Relaxed structures from a DFT study of the aqueous cleavage of the Si-Si bond of SiH2-Si on an edge of a ten-atom cage cut from silicon and capped with H, as on a (100) face (a cluster model of silicon) by water (helped by NH3); 3 further explicit waters

They can include metastable forms and fragments. Learned potentials proposed many of the starting structures.

The reactants' complex (27 H, 1 N, 4 O and 10 Si atoms, singlet), relaxed in B3LYP-D4 in a continuum of water:
42
pbc="F F F"
Si 1.046 2.973 -2.236
Si -1.172 2.869 -2.995
Si -1.443 0.927 -4.286
Si -0.977 -0.969 -2.983
Si 1.23 -0.858 -2.193
Si 1.528 1.09 -0.92
Si 0.07 1.038 0.919
Si -2.147 0.904 0.159
Si -2.624 2.793 -1.151
Si -2.445 -1.02 -1.153
O -2 -2.324 2.929
N 3.656 -0.068 2.425
O 2.073 -2.148 3.144
O -0.078 -1.319 4.749
O 0.165 -3.119 1.436
H 1.975 3.028 -3.4
H 1.249 4.211 -1.432
H -1.476 4.071 -3.825
H -0.527 0.974 -5.46
H -2.84 0.852 -4.8
H -1.155 -2.2 -3.807
H 2.186 -0.875 -3.336
H 1.511 -2.051 -1.345
H 2.94 1.163 -0.444
H 0.243 2.278 1.727
H 0.385 -0.123 1.788
H -3.073 0.854 1.329
H -2.464 4.028 -0.334
H -4.035 2.737 -1.624
H -2.202 -2.243 -0.341
H -3.851 -1.07 -1.643
H 3.224 0.825 2.675
H -1.288 -2.581 2.291
H 4.564 -0.094 2.895
H 3.846 -0.028 1.421
H 2.68 -1.382 2.866
H 2.656 -2.825 3.517
H -2.512 -1.636 2.478
H -0.821 -1.613 4.178
H 0.72 -1.587 4.241
H 0.907 -2.759 1.984
H 0.28 -2.724 0.56

The products' complex (27 H, 1 N, 4 O and 10 Si atoms, singlet), relaxed in B3LYP-D4 in a continuum of water:
42
pbc="F F F"
Si 2.388 0.766 -2.518
Si 2.599 -1.498 -1.932
Si 0.683 -2.171 -0.754
Si 0.231 -0.878 1.151
Si 0.224 1.388 0.542
Si 2.174 2.063 -0.574
Si 4.112 1.822 0.731
Si 4.625 -0.414 1.24
Si 4.565 -1.771 -0.677
Si -1.883 -1.412 2.06
O -3.066 -0.761 1.172
N -3.081 -0.257 -1.437
O -3.819 2.486 -1.1
O -5.534 -1.737 1.074
O -3.7 1.783 1.534
H 1.186 0.954 -3.38
H 3.579 1.2 -3.301
H 2.725 -2.32 -3.172
H -0.48 -2.056 -1.682
H 0.804 -3.609 -0.379
H 1.33 -1.102 2.133
H -0.917 1.617 -0.387
H -0.004 2.244 1.741
H 2.052 3.503 -0.954
H 3.983 2.607 1.991
H 5.258 2.389 -0.035
H 5.992 -0.472 1.834
H 4.734 -3.2 -0.289
H 5.723 -1.4 -1.54
H -1.991 -2.902 2.162
H -1.892 -0.909 3.473
H -2.174 -0.409 -1.887
H -3.789 -0.819 -1.919
H -3.334 0.752 -1.491
H -3.032 -0.53 -0.396
H -3.095 3.096 -1.308
H -3.757 2.336 -0.121
H 3.671 -0.934 2.253
H -6.086 -1.096 1.546
H -4.605 -1.372 1.146
H -2.968 2.205 2.008
H -3.432 0.819 1.44

An intermediate (27 H, 1 N, 4 O and 10 Si atoms, singlet), relaxed in B3LYP-D4 in a continuum of water:
42
pbc="F F F"
Si -2.288 -3.24 1.813
Si -0.387 -1.982 2.366
Si -1.105 0.208 2.813
Si -2.54 1.177 1.214
Si -3.894 -0.313 -0.009
Si -3.083 -2.5 -0.266
Si -1.358 -2.533 -1.858
Si 0.289 -0.959 -1.278
Si 1.162 -2.07 0.602
Si -1.395 2.713 -0.146
O 1.833 3.103 -2.565
N 4.178 0.757 -0.145
O 3.225 0.74 -2.782
O 2.245 2.305 1.155
O 0.116 2.171 -0.612
H -1.935 -4.687 1.733
H -3.34 -3.105 2.862
H 0.189 -2.508 3.643
H -1.839 0.201 4.113
H 0.069 1.11 2.999
H -3.495 2.037 1.984
H -4.156 0.293 -1.346
H -5.21 -0.373 0.693
H -4.244 -3.347 -0.679
H -0.926 -3.962 -1.998
H -2.008 -2.204 -3.166
H 1.35 -1.37 -2.295
H 2.402 -1.405 1.115
H 1.541 -3.514 0.464
H -2.207 3.055 -1.346
H -1.146 3.967 0.612
H 1.323 3.347 -3.352
H 1.159 2.855 -1.89
H 5.106 1.186 -0.08
H 3.872 0.717 -1.15
H 3.481 1.322 0.401
H 2.709 1.585 -2.777
H 2.549 0.039 -2.752
H 1.466 2.27 0.552
H 1.927 1.925 1.989
H 0.146 1.179 -0.868
H 4.221 -0.194 0.238
